[PBEsol] tetragonal Pd4AuZn5 in P4/mmm: frequency of the lowest Γ-point optical mode (negative values denote imaginary frequencies) = 45.77 cm-1
[PBEsol] monoclinic Ta3MoAs3P in Cm: frequency of the lowest Γ-point optical mode (negative values denote imaginary frequencies) = 106.7 cm-1